| formula | symmetry | system | functional | theoretical max. energy gap near E<sub>F</sub> [eV] | theoretical occupied-unoccupied gap [eV] |
|---|---|---|---|---|---|
| CdHgSSe | Pm | Mg substituting for Cd (site 1 of 2), 1 in 8 | HSE12s | 1.006 | 1.006 |